{"formula": "rhombohedral GaBAsP", "sg": "R3m", "xc": "HSE06@PBE", "computed lowest direct band-gap energy E_dir [eV]": 2.009}
{"formula": "hexagonal lanthana", "case": "+1% uniaxial strain along [0001]", "xc": "HSE06@PBE", "computed lowest direct band-gap energy E_dir [eV]": 5.901, "observed": "La2O3 (C-form, Ia-3): optical gap = 5.6 eV (film, onset of strong absorption, UV absorption edge)"}
{"formula": "TlSe-type thallium indium ditelluride", "xc": "r2SCAN meta-GGA", "computed lowest direct band-gap energy E_dir [eV]": 1.088}
{"formula": "hexagonal BaAgAs", "sg": "P6_3/mmc", "case": "+3% biaxial strain in the (10-10) plane", "xc": "HSEsol", "computed lowest direct band-gap energy E_dir [eV]": 0.267}
{"formula": "tetragonal ordered Sn0.2Si0.3Ge0.5", "sg": "I-4m2", "case": "+1.2% biaxial strain in the (001) plane", "xc": "HSE06 hybrid DFT", "computed lowest direct band-gap energy E_dir [eV]": 0.679}
{"formula": "hexagonal MoSSe", "sg": "P-6m2", "xc": "HSE06 hybrid DFT", "computed lowest direct band-gap energy E_dir [eV]": 1.405}
{"formula": "monoclinic ordered Ta0.5Nb0.5VO5", "sg": "Pm", "case": "+1.2% biaxial strain in the (100) plane", "xc": "r2SCAN meta-GGA", "computed lowest direct band-gap energy E_dir [eV]": 2.097}
{"formula": "hexagonal ordered InGa0.5Al0.5S3", "sg": "P-6m2", "xc": "DFT (PBEsol)", "computed lowest direct band-gap energy E_dir [eV]": 0.376}